First-principles data

formula; space group; case; theory; remark; result
Zr2Pt9Sn; P4/mmm; -; BEEF-vdW; -; density of states within about 0.4 eV of the Fermi level 0.256 states/eV per atom
(001)-oriented Ba2SnTe3 surface; C2/c; 13.6 Å film; WC; doubtful: it includes the strain energy of another functional's geometry; surface energy 0.39 J/m²
(100)-oriented Sc5SnTe5 surface; C2/m; 12.2 Å film; HSE06; -; density of states within about 0.2 eV of the Fermi level 0.321 states/eV per atom
Ga2TeS; -; two-dimensional crystal; r²SCAN; -; ionization potential 5.74 eV
CuCdGaS3; Cm; -; HSE06; -; "lattice constant a 6.792 Å; lattice constant b 11.67 Å; lattice constant c 6.809 Å; density 4.501 g/cm³; mean distance to the nearest neighbour 2.324 Å; β of the conventional cell 110.8 °"
HfVBr6; P-31m; -; vdW-DF-C09; doubtful: the moment doesn't fit the electron count, so bands are partly filled on this k-mesh; largest spin moment on one atom 2.493 μB
PtSe; P42/m; -; r²SCAN; -; volume 19.9 Å³ per atom
(110)-oriented Y5PdAl4 surface; P4/mmm; 5.0 Å film; HSE06; doubtful: it includes the strain energy of another functional's geometry; surface energy 1.13 J/m²
Mg8Au3Bi2; Cmmm; -; SevenNet-l3i5 (machine-learned potential); -; lowest optical phonon at the zone centre (negative if imaginary) 28.38 cm⁻¹
Zr3Ti3GaSb2; P-62m; Bi substituting for Sb, 1 in 6; MS0; -; density of states within about 0.4 eV of the Fermi level 0.521 states/eV per atom
(001)-oriented Mg4VO5 surface; I4/m; 6.4 Å film; N12-SX; not the ground state; theoretical band gap 1.34 eV
CsRb4F5; C2/m; -; HSE06; -; shortest distance between two atoms 2.801 Å
Al5Sb3Se3; Pmm2; Ga substituting for Al (next to 3 Sb and 1 Se), 1 in 20; r²SCAN; -; "lattice constant a 4.163 Å; lattice constant b 12.47 Å; lattice constant c 6.021 Å; mean distance from the doped site to its 4 nearest neighbours 2.586 Å; change in volume per atom -0.068 %"
Hf2Rh6C; Fm-3m; neutral C vacancy, 36-atom cell; PBEsol; -; density of states within about 0.4 eV of the Fermi level 0.609 states/eV per atom
(100)-oriented Cr3Rh4 surface; I4/mmm; 5.3 Å film; LDA; -; theoretical band gap 0.00 eV
SnHgSe2; R3m; -; SevenNet-0+D3(BJ) (machine-learned potential); without LO-TO splitting; highest zone-center phonon frequency 200 cm⁻¹
NbPtAg3Pd; Pm; -; PBEsol; -; bulk modulus 171 GPa
ScZr2Zn6; P6/mmm; -; PET-MAD-S 1.6 (machine-learned potential); without LO-TO splitting; highest zone-center phonon frequency 235 cm⁻¹
Pt3Cu2Al10; I4/mmm; Zn substituting for Cu, 1 in 4; r²SCAN; -; "lattice constant a 4.128 Å; lattice constant c 29.52 Å; mean distance from the doped site to its 8 nearest neighbours 2.572 Å; change in volume per atom 0.841 %"
(100)-oriented NaHgPS4 surface; I-4; 15.9 Å film; HSE06; doubtful: the cells may differ in a second way, such as a distortion that only some of them made, so their differences needn't come from the stated change; theoretical band gap 3.30 eV
(0001)-oriented triiron silicide surface; P63/mmc; 8.1 Å film; HSEsol; doubtful: it includes the strain energy of another functional's geometry; surface energy 1.86 J/m²
Ru4RhAl5; -; (110) film, about 9 Å thick ({310} on the underlying cubic axes), with Ga for the outermost Al; PBEsol; -; work function 4.36 eV
Zn3Se2Te; I-4m2; -; MACE-MPA-0 (machine-learned potential); -; formation energy -0.63 eV per atom
Ni2AlO4; I41/amd; -; r²SCAN; -; "density of states within about 0.4 eV of the Fermi level 0.430 states/eV per atom; spin polarisation near the Fermi level 91.23 %; largest spin moment on one atom 1.363 μB"
MgZn5SSe5; Pm; P substituting for Se (site 5 of 5), 1 in 10; r²SCAN; -; "lattice constant a 6.904 Å; lattice constant b 3.965 Å; lattice constant c 9.852 Å; mean distance from the doped site to its 4 nearest neighbours 2.328 Å; change in volume per atom -1.140 %"
Y3NiGa3Sn2; P31m; neutral Sn vacancy defect, 27-atom cell, from the pure elements; r2SCAN+SOC; doubtful: it includes the strain energy of another functional's geometry; formation energy 1.49 eV
YWB4; Pbam; (010) surface, 17.4 Å film; r²SCAN; -; work function 4.32 eV
LaYAgZn; F-43m; -; OFR2; doubtful: it includes the strain energy of another functional's geometry; formation energy -0.28 eV per atom
Ga6Al2P3As5; Pm; neutral Ga-on-Al antisite (site 1 of 2), 32-atom cell, from the pure elements; PBEsol+D3; doubtful: it includes the strain energy of another functional's geometry; formation energy 0.25 eV
IrIn6; P4/mmm; Ge substituting for In (site 1 of 3), 1 in 24; HSE06; -; density of states within about 0.4 eV of the Fermi level 0.348 states/eV per atom
TiTaCr4; F-43m; Mn substituting for Ti, 1 in 4; TM; -; substitution energy 1.21 eV
(11-20)-oriented LiVSe2 surface; R3m; 6.7 Å film; HSE06; -; "mean distance to the nearest neighbour 2.430 Å; distance between the film's outermost nuclei 5.513 Å; shortest distance between two atoms 2.246 Å"